DFT results

Experimentally, unstrained SiC (phase not stated) has a band gap of 2.3 eV (298 K, one of two polymorphs). According to GW (G₀W₀@r2SCAN), 27R-silicon carbide ([11̄00] axis strained uniaxially by -3%) has a calculated band gap of 2.42 eV.

At the LDA level, NaZnCl₃ (sodium zinc chloride) (#148) shows a shear modulus (Hill average) of 12.97 GPa, a Young's modulus (Hill average) of 35.21 GPa, an elastic constant C11 of 65.84 GPa, an elastic constant C12 of 37.09 GPa and an elastic constant C13 of 29.80 GPa.

At the OFR2 level, Mg3Rh2Au (Cmmm) (on the lattice of Mg3Rh2Ni) shows a density of states within about 0.2 eV of the Fermi level of 0.221 states/eV per atom.

At the PBEsol level, SrCaNI (#186) shows a formation energy of -1.29 eV per atom.